r²SCAN predicts that an In atom (bonded to 5 O; 3.52 Å from the defect) at an O vacancy holding one H (charge +1; as H on metal; the missing O was bonded to 4 In; nearest metals In at 2.3 Å, In at 2.4 Å, In at 2.5 Å, In at 2.6 Å and In at 3.5 Å) in amorphous In2O3 (remark: not checked against measurements; a learned potential made the glass; without the cell's charged background, about 0.2 eV higher per unit of positive charge; with the core hole its sign may differ) has an In 1s BE shift (initial state only) vs. mean In BE of the defect-free film of 0.23 eV and a defect-induced initial-state shift in the In 1s binding energy of the same atom of 0.04 eV. r²SCAN gives a Ga atom (bonded to 5 O; 3.98 Å from the defect) at an O vacancy (charge +2; the missing O was bonded to 4 In; nearest metals In at 2.2 Å, In at 2.3 Å, In at 2.3 Å, In at 2.5 Å and In at 3.6 Å) in non-crystalline In-Ga oxide of metal composition In:Ga = 2:1 (remark: not checked against measurements; a learned potential made the glass; without the cell's charged background, about 0.2 eV higher per unit of positive charge; with the core hole its sign may differ) a Ga 1s BE shift (initial state only) vs. mean Ga BE of the defect-free film of 0.22 eV and a defect-induced initial-state shift in the Ga 1s binding energy of the same atom of 0.30 eV.